Calculated properties

compound	symmetry	case	method	surface formation energy [J/m²]
tetragonal Rh2FeTi3	P4/mmm	(1 0 1) face, 5.6 Å slab	r2SCAN	2.42